We ran r2SCAN+rVV10 on BaHgO2 (P21212) and found that its magnetic moment per atom is 0.00 μB per atom.
When Ca2C2NCl (P21/m) is calculated with r²SCAN, the magnetic moment per atom is 0.00 μB per atom.